Calculated properties

[GGA-PBEsol] Ca3La3Pb2 (space group R-3m): formation energy = -0.38 eV/atom
[r²SCAN] Ge₃Mo₈Si₃V₂ (space group C2, no. 5): formation energy = -0.33 eV/atom
[SevenNet-0 (machine-learned potential)] Sn2Si3C5 (space group P3m1): formation energy = 0.30 eV/atom
[LAK] ZrTiSi2O8 (space group P-4m2): formation energy = -3.19 eV/atom
[PET-OMat-S (machine-learned potential)] ordered NiGe₀.₂₅Si₀.₇₅ (space group R3, no. 146): formation energy = -0.32 eV/atom
[GGA-PBEsol] TiGeSi (space group C2/c) (remark: doubtful: it includes the strain energy of another functional's geometry): formation energy = -0.57 eV/atom
[PET-MAD-S 1.6 (machine-learned potential)] CGeSi₈Sn₆ (space group Amm2, no. 38): formation energy = 0.27 eV/atom
[GGA-PBE] Ga2Al3P4As (space group R3m): formation energy = -0.52 eV/atom